DFT results

Q: What does r2SCAN-L give for magnesium metasilicate [P6$_{3}$/mmc] (element: Si)?
A: The average ²⁹Si isotropic magnetic shielding is 420 ppm and the range of ²⁹Si NMR shieldings across sites is 0 ppm.